First-principles data

Formula & Symmetry & Method & ΔE$_f$ [eV/atom] \\
\hline
BeMgZn$_2$Te$_4$ & P-42m, #111 & HSE & -0.65 \\